{"formula": "C3MoSi2", "sg": "P3m1", "xc": "PET-OMat-S (machine-learned potential)", "bulk elastic modulus [GPa]": 205}
{"formula": "MgSe2Zn", "sg": "R-3m", "xc": "DFT-PBEsol", "bulk elastic modulus [GPa]": 73}